Calculated properties

Formula	Symmetry	Case	Theory	Remark	Result
TiSi2 (titanium disilicide)	Fddd, #70	freestanding [001]-oriented nanowire, 1 nm in diameter,, a shortest and c longest, Ti16Si32 per period, 48 atoms in total	PBEsol on rescaled r2SCAN geometries	not checked against measurements; partly reconstructed from the ideal cut	excess energy with respect to bulk at 0 K 0.750 eV/atom; excess energy normalized by the nominal surface area at 0 K 2.17 J/m2
single calcium atom on free-standing graphene with a V2(555-777) defect	-	-	HSE06+rVV10 on r2SCAN+rVV10 geometries	not checked against measurements	ΔE‡ for passage through the sheet, relative to the landing site 8.85 eV
gaseous RuH(cyclo[NSiH2NHSiH2])(chd)(CO)2	-	chd: 1,3-cyclohexadiene	ωB97X-D3(BJ)	-	magnitude of the dipole moment 4.33 D
gas-phase reaction Ti(NMe2)4 → TiH(NMe2)3 + MeN=CH2	-	-	r2SCAN-D4//PBE0-D3(BJ)	not checked against measurements	Δ‡H at 298 K (one step) 198.1 kJ/mol
reaction Rh(acac)3* → Rh(CH3C(O)CHC(CH2)O)(acac)2* + H* on Rh(111) precovered with 5.1 O per nm²	-	1.57 nm² cell, acac: acetylacetonate	harmonic transition-state theory on RPBE//rev-vdW-DF2	any barrier to entering the layer is left out; may be too fast, as any rise to the separated fragments isn't counted	common logarithm of the reaction probability per surface collision from the gas phase at 300 °C, layer blocking not included -38.8
Ti substituting for Si at the (110) twin boundary in MnP-type NiSi	-	one solute atom per 0.68 nm²	RPBE	not checked against measurements; the fracture surfaces are metastable	free-surface minus interface segregation energy per solute atom (Rice-Wang, negative = embrittling), with the most stable site on either fracture surface 0.38 eV
polar orthorhombic (Pca21) HfO2 with Ca on 3.12% of the cation sites and compensating vacancies on 1.56% of the O sites	-	(111) film at +1% biaxial strain, one quasi-random Hf31CaO63 cell, uniform polarization reversal through the tetragonal structure	r²SCAN	the same calculation in r2SCAN+rVV10 missed its lab check; the tetragonal structure is no minimum here, so the path may pass by others; real films switch at far lower fields	intrinsic coercive field for forward switching, from the steepest slope of the energy path 14.6 MV/cm; theoretical intrinsic coercivity from the steepest slope of the polarization-reversal path, backward 11.1 MV/cm
Sb/1H-WS2 free-standing monolayer with one S2 double vacancy, both S atoms of a column removed (one Sb atom)	-	-	rev-vdW-DF2 on r2SCAN+rVV10 geometries	not checked against measurements	ΔE‡ for passage through the sheet, relative to the landing site 4.59 eV
reaction Me-amd* + HI* → HMe-amd* + I* on Cu(111)	-	HMe-amd: N,N'-dimethylacetamidine, Me-amd: N,N'-dimethylacetamidinate	RPBE//rev-vdW-DF2	not checked against measurements	ΔE of reaction with adsorbates at infinite separation -1.69 eV
a shorted capacitor of tetragonal (P4mm) BaTiO3 (001) between SrO-ended SrRuO3(001) electrodes	-	17 cation planes thick, ending in TiO2, cubic perovskite SrRuO3 strained to fit the film, abrupt single-domain model, with Zr in place of all the outermost cations at its top interface, polarized away from the top interface, planes counted from the interface that the polarization points away from	r2SCAN+rVV10	not checked against measurements	g(EF) for cation layer 13 0.00033 per eV per cation; g(EF) for cation layer 14 3.1e-05 per eV per cation; g(EF) for cation layer 15 0.0047 per eV per cation; g(EF) for cation layer 16 0.0012 per eV per cation; g(EF) for cation layer 17 0.071 per eV per cation
amorphous In-Ga-Zn oxide (In:Ga:Zn = 2:1:2)	-	O atom (bonded to 3 In and 1 Zn; 3.80 Å from the defect) at interstitial H (charge -1; as a hydroxyl; nearest metals Ga at 2.3 Å, In at 2.4 Å, In at 2.6 Å, Zn at 2.7 Å and In at 2.9 Å)	LAK on r2SCAN geometries	such values missed their lab check; a learned potential made the glass; metals trap two of the electrons, and in HSE06 such forms are almost never as stable as charge +1	¹⁷O quadrupole coupling C_Q (eQV_zz/h) 2.31 MHz
Al2Ti	Cmmm	0.2 at.% excess Al, with the a axis shorter than b	r2SCAN + dilute-defect thermodynamics	this method missed its lab check on diffusion in compounds; a lower path may exist; may not be converged with the cell's size; uses lower magnetic states in which it wasn't relaxed	effective diffusion activation energy, interstitial Ti, c direction, 300 °C, including formation and migration contributions 6.41 eV
fourth transition state in the aqueous cleavage of the Si-O bond of Si(OH)2-O in the ring Si(OH)2O(SiH2O)4 (a cluster model of SiO2) by HF with H3O⁺	-	3 further explicit waters, etchant at 1 mol/L, its parts already together, associative path; at this point: Si-O breaks	B3LYP-D4/C-PCM	-	length of the Si–O bond to the leaving group 2.209 angstrom; magnitude of the imaginary frequency ν‡ 122 cm⁻¹
gaseous NHCl2	-	name: dichloroamine	binary-encounter-Bethe (BEB) theory on Hartree-Fock orbitals with an ωB97M-V threshold	not checked against measurements	maximum of the total ionization cross section σ_ion(E) for electron collisions 8.26 Å²; E(σ_max) for electron-impact ionization 75 eV
amorphous In2O3	-	In atom (bonded to 6 O at 2.03 to 2.36 Å), defect-free, quenched sample 2	r2SCAN with semicore states	such values missed their lab check, which had only other elements; a learned potential made the glass	¹¹⁵In nuclear quadrupole coupling constant (C_Q) 189 MHz
Ti-doped monoclinic ZrO2 (P21/c) with 9.38% of cation sites substituted	-	zero stress, one Zr29Ti3O64 special quasirandom structure (SQS)	r2SCAN+rVV10	-	mean Born charge of titanium 5.16 e; mean Born charge of zirconium 5.33 e; mean Born charge of oxygen -2.66 e
PCl2 + F⁻ channel of DEA to gaseous PFCl2	-	-	PBE0-D3(BJ)//ωB97X-D3(BJ)	not checked against measurements	thermodynamic energy threshold E_thr at 0 K 1.60 eV
sapphire (aluminium oxide)	-	Mo_i defect	r2SCAN with HSE06 band edges	a lower state may be missing; less sure for a partly filled d or f shell; the host's gap may be too narrow	charge-state transition level (+1/0) referenced to the VBM 6.07 eV; charge-state transition level (+1/0) under the CBM 2.04 eV
the gas-phase dissociative ionization e⁻ + GaHCl2 → GaCl2⁺ + H + 2 e⁻	-	-	CCSD(T)//ωB97X-D3(BJ)	not checked against measurements	thermodynamic energy threshold E_thr at 0 K 11.45 eV
Ru (0001), bare	-	reaction RuO4 → RuO3* + O* at a full inhibitor layer of ethanol (bound by EtOH → C2H5O* + ½ H2; 5.7 per nm²), less one molecule per cell,, 1.57 nm² supercell	r2SCAN+rVV10	not checked against measurements; other bonds change too; the inhibitors move aside, over an unknown barrier	reaction energy with the products still adsorbed, referenced to the separated reactants -5.47 eV
α-quartz silicon dioxide	P3221, #154	(As_Si–O_i) defect complex, charge state 0, C1 symmetry	RPBE at r2SCAN's lattice	-	oxygen–arsenic bond distance in the defect center 1.727 angstrom
the gas-phase dissociation HfEt(NMe2)2 → HfEt(NMe2) + NMe2	-	-	PBE0-D3(BJ)//ωB97X-D3(BJ)	not checked against measurements; the spin-orbit correction may lower a closed shell slightly too much	ΔE_diss(0 K) 3.88 eV
reaction PtF6(g) + 3 SiH3CH3(g) → PtSi(s) + 2 SiF3CH3(g) + 9/2 H2(g) + CH3(g)	-	-	optB88-vdW//rev-vdW-DF2	this method missed its lab check, putting depositions too far uphill	reaction energy from total electronic energies -15.98 eV; Gibbs free energy change at 200 °C for gaseous reactants and products each at 1 bar -18.01 eV; Gibbs free energy change at 300 °C for gaseous reactants and products each at 1 bar -18.39 eV; Gibbs free energy change at 400 °C for gaseous reactants and products each at 1 bar -18.77 eV
amorphous phase of In-Ga-Zn-O with 2:1:1 cation stoichiometry	-	O atom (bonded to 3 In at 2.02 to 2.12 Å), quenched, defect-free, sample ID 6	HSE06 on r2SCAN geometries	such values missed their lab check; a learned potential made the glass	¹⁷O quadrupole coupling C_Q (eQV_zz/h) 3.29 MHz